Simulation summary

RuOsP$_{4}$ (space group P2/m) | r2SCAN+SOC | spin splitting of the valence band: 0.00 meV | k-linear spin-splitting coefficient of the valence band: 0.00 eV Å | spin-orbit-induced spin splitting in the conduction band: 0.00 meV | spin-splitting coefficient α for conduction electrons: 0.00 eV Å
CsLiBaBr4 (space group P21/m) | r2SCAN+SOC | spin splitting of the valence band: 0.00 meV | k-linear spin-splitting coefficient of the valence band: 0.00 eV Å | spin-orbit-induced spin splitting in the conduction band: 0.00 meV | spin-splitting coefficient α for conduction electrons: 0.00 eV Å
LiInAs (space group P-3m1) | r2SCAN+SOC | spin splitting of the valence band: 0.00 meV | k-linear spin-splitting coefficient of the valence band: 0.00 eV Å | spin-orbit-induced spin splitting in the conduction band: 0.00 meV | spin-splitting coefficient α for conduction electrons: 0.00 eV Å
CsTlCaBr$_{6}$ (space group P312) | r2SCAN+SOC | spin splitting of the valence band: 14 meV | k-linear spin-splitting coefficient of the valence band: 0.06 eV Å | spin-orbit-induced spin splitting in the conduction band: 0.00 meV
SrPtCl$_{6}$ (space group R-3m) | r2SCAN+SOC | spin splitting of the valence band: 0.00 meV | k-linear spin-splitting coefficient of the valence band: 0.00 eV Å | spin-orbit-induced spin splitting in the conduction band: 0.00 meV | spin-splitting coefficient α for conduction electrons: 0.00 eV Å
K3ReO2(CN)4 (space group P-1) | r2SCAN+SOC | spin splitting of the valence band: 0.00 meV | k-linear spin-splitting coefficient of the valence band: 0.00 eV Å | spin-orbit-induced spin splitting in the conduction band: 0.00 meV | spin-splitting coefficient α for conduction electrons: 0.00 eV Å
HgZrI$_{2}$ (space group R3m) | r2SCAN+SOC | spin splitting of the valence band: 110 meV | spin-orbit-induced spin splitting in the conduction band: 0.00 meV | spin-splitting coefficient α for conduction electrons: 0.21 eV Å
Cs$_{2}$GeI$_{4}$ (space group I4/mmm) | r2SCAN+SOC | spin splitting of the valence band: 0.00 meV | k-linear spin-splitting coefficient of the valence band: 0.00 eV Å | spin-orbit-induced spin splitting in the conduction band: 0.00 meV | spin-splitting coefficient α for conduction electrons: 0.00 eV Å
K$_{2}$Li(SCN)$_{3}$ (space group Pna2$_{1}$) | r2SCAN+SOC | spin splitting of the valence band: 0.00 meV | spin-orbit-induced spin splitting in the conduction band: 3 meV
CaZnGe$_{2}$N$_{4}$ (space group I-4) | r2SCAN+SOC | spin splitting of the valence band: 0.00 meV | spin-orbit-induced spin splitting in the conduction band: 0.00 meV
Ba$_{2}$Sr$_{3}$Sb$_{4}$ (space group P2$_{1}$/c) | r2SCAN+SOC | spin splitting of the valence band: 0.00 meV | k-linear spin-splitting coefficient of the valence band: 0.00 eV Å | spin-orbit-induced spin splitting in the conduction band: 0.00 meV | spin-splitting coefficient α for conduction electrons: 0.00 eV Å
tetragonal silver iodide (space group P4/nmm) | r2SCAN+SOC | spin splitting of the valence band: 0.00 meV | k-linear spin-splitting coefficient of the valence band: 0.00 eV Å | spin-orbit-induced spin splitting in the conduction band: 0.00 meV | spin-splitting coefficient α for conduction electrons: 0.00 eV Å
ordered Na$_{2.5}$Li$_{1.5}$TiS$_{4}$ (space group C2/c) | r2SCAN+SOC | spin splitting of the valence band: 0.00 meV | k-linear spin-splitting coefficient of the valence band: 0.00 eV Å | spin-orbit-induced spin splitting in the conduction band: 0.00 meV | spin-splitting coefficient α for conduction electrons: 0.00 eV Å
ordered Cs$_{0.25}$Rb$_{0.25}$K$_{0.5}$I (space group P2/m) | r2SCAN+SOC | spin splitting of the valence band: 0.00 meV | k-linear spin-splitting coefficient of the valence band: 0.00 eV Å | spin-orbit-induced spin splitting in the conduction band: 0.00 meV | spin-splitting coefficient α for conduction electrons: 0.00 eV Å
BaSbSe$_{2}$F (space group P-1) | r2SCAN+SOC | spin splitting of the valence band: 0.00 meV | k-linear spin-splitting coefficient of the valence band: 0.00 eV Å | spin-orbit-induced spin splitting in the conduction band: 0.00 meV | spin-splitting coefficient α for conduction electrons: 0.00 eV Å
C$_{16}$H$_{11}$Cl$_{4}$CsO$_{6}$ (space group P-1) | r2SCAN+SOC | spin splitting of the valence band: 0.00 meV | k-linear spin-splitting coefficient of the valence band: 0.00 eV Å | spin-orbit-induced spin splitting in the conduction band: 0.00 meV | spin-splitting coefficient α for conduction electrons: 0.00 eV Å